We ran WC on tetragonal SnHf2SiO8 (I-4m2) (remark: doubtful: it includes the strain energy of another functional's geometry) and found that its enthalpy of mixing ΔH_mix from the I41/amd end members HfSiO4 and HfSnO4 is 35.44 meV atom⁻¹.